Crystal  Space group  Theory  Theoretical band gap [eV]
MoVS₄  P2/m  HSE06+D3(BJ)  0.00